crystal; case; theory; remark; arithmetic mean of the Cl-Ga ICOHP over added Cl atoms bonded to 1 Ga [eV]; ICOBI bond index of the Cl–Ga bonds, averaged over added Cl with Ga coordination number 1
initially bare (110)-oriented GaAs after a surface uptake of 8.9 × 10¹⁴ HCl/cm²; 1.35 nm² cell; r²SCAN+rVV10; "a rebuilt layer, which a real surface needn't reach; from a provisional projection"; -6.54; 0.87